DFT results

MnNi<sub>3</sub>S<sub>4</sub> (manganese nickel sulfide) in P-43m, substitutional Ag impurity at the Mn site (Ag<sub>Mn</sub>), 1/4 substitution; r2SCAN meta-GGA (remark: doubtful); substitution energy: 4.06 eV
Ti2Mo6CN3 in C2, O substituting for N (next to 6 Mo), 1 in 9; r2SCAN meta-GGA; density of states within about 0.4 eV of the Fermi energy: 0.461 states/eV per atom